{"compound": "Ga₄BP₄Sb", "space_group": "R3m", "system": "P = 12 GPa", "method": "PBEsol", "V/N [Å³ per atom]": 18}
{"compound": "SrAgIn₂", "space_group": "R3m", "method": "r2SCAN+SOC", "V/N [Å³ per atom]": 29}